Computed values

optB88-vdW//rev-vdW-DF2 run on adsorbed MoCl5 on Mo(110) (remark: the same calculation in rev-vdW-DF2 missed its lab check on binding energies; some starts fell apart, so it may be short-lived) finished: Gibbs free energy change on adsorption (harmonic) at 200 °C and 10 Pa = -4.74 eV, Gibbs free energy change on adsorption (harmonic) at 300 °C and 10 Pa = -4.45 eV, Gibbs free energy change on adsorption (harmonic) at 400 °C and 10 Pa = -4.17 eV